Ti$_{3}$W$_{5}$O$_{16}$ (P1) by r²SCAN => W–neighbour distance averaged over the 7 closest atoms 2.064 Å
Fe$_{5}$W$_{3}$B$_{8}$ (C2) by r²SCAN => W–neighbour distance averaged over the 7 closest atoms 2.272 Å, Fe–neighbour distance averaged over the 7 closest atoms 2.240 Å